{"formula": "the aqueous cleavage of the Ge-O bond of Ge(GeH3)(OH)2-OGeH3 (a cluster model of germanium's native oxide) by water", "case": "3 further explicit waters, in pure water, associative path", "xc": "PBE0-D3(BJ)/SMD//B3LYP-D4", "remark": "this method missed its lab check; the change with temperature is unreliable", "log10(k_Eyring/s⁻¹) per bond at 80 °C in pure water": -1.5, "log10(k_Eyring/s⁻¹) per bond at 160 °C in pure water": -0.7}